Calculated properties

formula  symmetry  case  functional  remark  result
CeMo2CSi2  No. 123  -  r²SCAN+D3(BJ)-ATM  -  N(E) within ~0.4 eV of E_F 1.136 states/eV per atom
Hg4Zn2Se3Te3  Pm  Au substituting for Hg (site 4 of 4), 1 in 8  r²SCAN+rVV10  doubtful: the moment doesn't fit the electron count, so bands are partly filled on this k-mesh  net magnetic moment of the simulation cell (spin only) 0.630 μB; largest local spin magnetic moment μ_spin 0.099 μB